Computed values

compound; space group; functional; calculated energy band gap [eV]
KLaZrSnO6; I-4, No. 82; DFT-r2SCAN; 4.47
CoFe2Si; Fm-3m, No. 225; DFT-PBEsol; 0.00